Computed values

## C1 Ca1 N1 Ni1, (100) film, about 9 Å thick (on the ordered crystal's own axes), with Pb for the outermost Ca
r2SCAN meta-GGA results
vacuum work function: 3.90 eV

## Al3 N4 Y1 (space group Pm$\bar{3}$m)
HSE06 hybrid DFT results
m$_e$*: 0.32 m_0

## As5 P3 Zn4 (space group P1)
DFT (PBEsol) results
hole eff. mass (directional harmonic avg.): 0.612 m_0
median of the optical transition energies: 3.780 eV
ΔH$_{mix}$ relative to ZnP$_2$ (Pna21) and ZnAs$_2$ (Pna21): 18.56 meV per atom

## Nb3VSe8 (space group Imm2)
rVV10 results
D(E) averaged from about 0.4 eV below to about 0.4 eV above E$_F$: 0.533 states/eV per atom
spin polarisation of the electronic states near the Fermi level: -13.73 %
largest local magnetic moment (spin contribution): 1.188 μB
ΔH$_{mix}$ relative to NbSe$_2$ (P63/mmc) and VSe$_2$ (P63/mmc): 2.097 meV per atom

## Ga2SeS (space group Pm)
DFT-LDA results
m$_e$*: 0.15 m_0

## ZrNi4Ga (space group F-43m)
PBEsol+DMFT results
maximum long-time d-shell magnetic moment in the paramagnetic phase: 0.079 μB
largest instantaneous d-shell magnetic moment: 1.024 μB

## Pd2 Se1 Te3 (space group P2$_1$), neutral tellurium self-interstitial, 24-atom cell, from the pure elements
rev-vdW-DF2 results
remark: doubtful: it includes the strain energy of another functional's geometry
defect formation enthalpy ΔH$_f$: 2.75 eV

## Cr1 Rh2 (space group I4/mmm)
PET-OMat-S (machine-learned potential) results
G$_{Hill}$: 130.6 GPa
Young's modulus E in the Hill approximation: 328.6 GPa
C11: 445.0 GPa
C12: 75.26 GPa
C13: 154.6 GPa
C33: 380.0 GPa

## YNbO4 (space group P2/c)
r2SCAN meta-GGA results
hole eff. mass (directional harmonic avg.): 1.742 m_0

## ZrFe2Si (space group Fm-3m), neutral Zr vacancy, 32-atom cell
PBEsol+DMFT results
maximum long-time d-shell magnetic moment in the paramagnetic phase: 1.431 μB
largest instantaneous d-shell magnetic moment: 2.236 μB

## Mn1 Ni1 (space group P2/m)
DFT (PBEsol) results
remark: doubtful
D(E) averaged from about 0.4 eV below to about 0.4 eV above E$_F$: 1.275 states/eV per atom
spin polarisation of the electronic states near the Fermi level: 2.00 %
largest local magnetic moment (spin contribution): 2.305 μB

## Mo2 S2 Se1 Te1 (space group Imm2)
r2SCAN meta-GGA results
E$_{form}$: -0.65 eV/atom